DFT results

Pd3TeSe5 in P3m1 was studied in PBE+D3(BJ), where its formation enthalpy equals -0.30 eV/atom.
PbGeCSi in P3m1 was studied in PBEsol, where its frequency of the lowest Γ-point optical mode (negative values denote imaginary frequencies) equals 49.26 cm⁻¹.
Within PBEsol, Ti3HfSe5O3 in Pmm2 (at 9 GPa) is found to have a density of states N(E) averaged over approximately EF ± 0.4 eV of 0.244 states/eV per atom.
Zn2MgO3 in P3m1 (P3m1 order with 33% unlike pairs) was studied in PBEsol, where its volume per atom equals 11.9 Å³/atom.
Within optB88-vdW, VNb3TaN5 in R3m (at 8 GPa) is found to have a density of states N(E) averaged over approximately EF ± 0.2 eV of 0.555 states/eV per atom.
Within PBE, InYN2 in R-3m is found to have an elastic tensor component C13 of 79.64 GPa, an elastic tensor component C33 of 297.7 GPa, an elastic tensor component C44 of 77.64 GPa, an isotropic Poisson ratio (VRH) of 0.258, a speed of sound (longitudinal, polycrystalline) of 6.311 km/s and a shear sound speed (polycrystalline) of 3.603 km/s.
ScCuTe2 in R-3m was studied in PET-MAD-S 1.6 (machine-learned potential) (remark: without LO-TO splitting), where its highest-frequency Γ mode without LO–TO splitting equals 212 cm⁻¹.
Within MACE-MPA-0 (machine-learned potential), Pb3C2Ge in Imm2 (remark: without LO-TO splitting) is found to have a highest-frequency Γ mode without LO–TO splitting of 401 cm⁻¹.
Within PBEsol+U, VTiO4 in I-4m2 is found to have a net magnetization of 0.17 μB/atom.
Within PBEsol, Sn2Au2CuAg3 in Pm is found to have an average distance from the Au site to its 12 nearest neighbors of 2.915 Å.
Y2Se2HI in Pmm2 was studied in HSE06@PBE, where its calculated VBM–CBM gap equals 1.12 eV.
Within MACE-MPA-0 (machine-learned potential), AlGaO3 in Pm-3m is found to have a volume per atom of 10.2 Å³/atom.
HgCd5Se3Te3 in Cm (+1% uniaxial strain along [100]) was studied in r2SCAN, where its strain energy equals 0.367 meV atom⁻¹ and its tension-positive uniaxial stress equals 0.407 GPa.
Within PBE+D3, Ag2ClBr in P4/nmm is found to have a volume per atom of 22.6 Å³/atom.
AlCuGeSe4 in I-4 was studied in rev-vdW-DF2, where its calculated VBM–CBM gap equals 0.98 eV. Experiment gives AlCuGeSe4 (tetragonal) a band gap of 2.25 eV.
HfAl2PbO6 in Imm2 (-1% biaxial strain in the (010) plane) was studied in PBE, where its unit-cell parameter a equals 5.395 Å, its lattice constant b equals 7.602 Å, its lattice constant c equals 5.233 Å, its ρ_calc equals 8.289 g/cm³, its mean NN distance equals 1.972 Å and its shortest O nearest-neighbour distance equals 1.863 Å.
Within PET-OMat-S (machine-learned potential), W2NbHfSi4 in Pmm2 is found to have a compression modulus of 171 GPa.
Within PBE, CoPtB2 in I-4m2 is found to have a density of states N(E) averaged over approximately EF ± 0.2 eV of 0.281 states/eV per atom.
Al6NP3Sb2 in P3m1 was studied in PET-OMAD-S (machine-learned potential), where its elastic tensor component C11 equals 64.38 GPa, its elastic tensor component C12 equals 97.85 GPa, its elastic tensor component C13 equals 49.19 GPa, its elastic tensor component C33 equals 156.5 GPa and its elastic tensor component C44 equals 23.21 GPa.
Within EAM (force field), dhcp Al (+3% biaxial strain in the (0001) plane, other dimensions held) is found to have a frequency of the lowest Γ-point optical mode (negative values denote imaginary frequencies) of 87.94 cm⁻¹.
Within SCAN, a sheet of WTe2 (+1.5% uniaxial strain along a shortest lattice vector) is found to have an electron affinity χ of 3.73 eV.
Within PET-OMat-S (machine-learned potential), GeFe2O4 in Fd-3m (+1.5% biaxial strain in the (111) plane, other dimensions held) is found to have a strain energy of 5.473 meV atom⁻¹ and a mean in-plane stress σ∥ (positive = tensile) of 5.071 GPa.
HfN in P6_3/mmc (+3% biaxial strain in the (0001) plane, other dimensions held) was studied in PBEsol (remark: doubtful: the k-mesh, or the interpolation on it, may be too coarse), where its density of states N(E) averaged over approximately EF ± 0.2 eV equals 0.254 states/eV per atom and its ⟨vF⟩ equals 5.096 10⁵ m/s.
Within PBEsol, Ta3CrV2C6 in C2/m is found to have a unit-cell parameter a of 9.905 Å, a lattice constant b of 3.062 Å, a lattice constant c of 8.571 Å, a ρ_calc of 10.79 g/cm³, a mean NN distance of 2.118 Å and an angle β between the conventional lattice vectors a and c of 114.5 °.
A 2D sheet of GaSe (+1.2% biaxial strain in its plane) was studied in AM05 (remark: without LO-TO splitting), where its highest-frequency Γ mode without LO–TO splitting equals 299 cm⁻¹.
Sn4SeTe3 in P4/mmm was studied in LAK, where its calculated VBM–CBM gap equals 0.00 eV.
Within r2SCAN+D4, CuAu-ordered InGaSb2 in P-4m2 (remark: doubtful: it includes the strain energy of another functional's geometry) is found to have a formation enthalpy of -0.19 eV/atom.
Within MACE-MPA-0 (machine-learned potential), NbTiBa2O6 in Fm-3m is found to have a VRH shear modulus G of 87.37 GPa, a VRH-averaged elastic modulus E of 220.9 GPa, an elastic tensor component C11 of 267.3 GPa, an elastic tensor component C12 of 100.7 GPa, an elastic tensor component C44 of 90.20 GPa and an isotropic Poisson ratio (VRH) of 0.264.
GeSi7 in Cm (at 2 GPa) was studied in PET-MAD-S 1.6 (machine-learned potential), where its frequency of the lowest Γ-point optical mode (negative values denote imaginary frequencies) equals 100.4 cm⁻¹.
Pb4C3Ge in Amm2 was studied in PET-OMat-S (machine-learned potential), where its volume per atom equals 22.6 Å³/atom.
Within PBEsol, rhombohedral perovskite CsGeI3 (+0.5% biaxial strain in the (11-20) plane) is found to have a me* of 0.22 m_0.
Within r2SCAN, V2CuS4 in Fd-3m is found to have a net magnetization of 0.43 μB/atom.